DFT results

Ga2Al2N3As (Pm) / DFT-PBE / density of states within about 0.2 eV of the Fermi level 0.026 states/eV per atom
TiRu2Al (P4/mmm), +3% uniaxial strain along [001] / r2SCAN+D3(BJ) (remark: without LO-TO splitting) / highest zone-center phonon 345 cm-1